Computed values

| crystal | symmetry | case | method | remark | result | expt. |
|---|---|---|---|---|---|---|
| kesterite CZTSe | I-4, No. 82 | Sn-site Ir, with 12.5% iridium | PBE0-1/3 | doubtful: the cells may be in different spin or electronic states, so their differences needn't come from the stated change | calculated widest band gap in the vicinity of the Fermi level 1.254 eV | undoped Cu2ZnSnSe4 (I-4): band gap = 1.0 eV (direct) |
| tetragonal cadmium diarsenide (CdAs2) | I4_122, No. 98 | As-site Ni, 1 out of 16 | mBJ | - | calculated widest band gap in the vicinity of the Fermi level 0.392 eV; calculated gap between the highest occupied and lowest unoccupied levels 0.000 eV | undoped CdAs2 (tetragonal, I4122): band gap = 1.0 eV |
| KNaTa2O6 | Fm-3m | Sr substituting for K, 1 in 4 | DFT-HSE06 | - | calculated widest band gap in the vicinity of the Fermi level 3.663 eV; calculated gap between the highest occupied and lowest unoccupied levels 0.000 eV | - |
| orthorhombic ordered Ge0.125Si0.875 | Pmma, No. 51 | neutral Si-on-Ge antisite, 32 atoms per supercell | DFT-HSE06 | - | calculated widest band gap in the vicinity of the Fermi level 1.135 eV; calculated gap between the highest occupied and lowest unoccupied levels 1.135 eV | - |
| WSTe | - | atomically thin sheet | DFT-PBEsol | - | calculated widest band gap in the vicinity of the Fermi level 1.284 eV; calculated gap between the highest occupied and lowest unoccupied levels 1.284 eV | - |
| Ga2AlSb3 | Cc | - | DD-r2SCANH | - | calculated widest band gap in the vicinity of the Fermi level 1.105 eV; calculated gap between the highest occupied and lowest unoccupied levels 1.105 eV | - |
| chalcopyrite cadmium germanium arsenide | - | Ge-site Ru, 1 out of 8 | DFT-HSE06 | - | calculated widest band gap in the vicinity of the Fermi level 0.859 eV; calculated gap between the highest occupied and lowest unoccupied levels 0.859 eV | undoped CdGeAs2 (I-42d): band gap = 0.53 eV |
| monoclinic NbSeI3 | C2/c, No. 15 | Se-site S, 1 out of 8 | HISS | - | calculated widest band gap in the vicinity of the Fermi level 1.925 eV; calculated gap between the highest occupied and lowest unoccupied levels 1.925 eV | - |